First-principles data

1. Sr$_3$SbO (No. 221): r2SCAN+rVV10 calculated band gap 0.00 eV
2. Ca$_2$Ga$_3$Si$_3$O$_{12}$F (No. 11): an optimally tuned hybrid with spin-orbit coupling calculated band gap 7.38 eV